Crystal & Symmetry & Method & Remark & Formation energy per atom [eV/atom] \\
\hline
Ti3C2 & C2/m & PET-MAD-S 1.6 (machine-learned potential) & - & -0.9 \\
Cs$_{2}$SCl$_{4}$IBr & I4mm & LDA & doubtful: it includes the strain energy of another functional's geometry & -1.2 \\
RhIn$_{2}$ & I4/mcm & AM05 & - & -0.3 \\
CdInGaTe2S2 & P1 & PBEsol & - & -0.5 \\
Cs$_{2}$CaGeCl$_{6}$ & Fm-3m & PBEsol & - & -1.8 \\
HfPtAg & I4mm & MACE-MPA-0 (machine-learned potential) & - & -0.7 \\
Ti4Si3Pt & Cmmm & PET-MAD-S 1.6 (machine-learned potential) & - & -0.7 \\
HfSnO$_{4}$ & Cmmm & LDA & doubtful: it includes the strain energy of another functional's geometry & -2.9 \\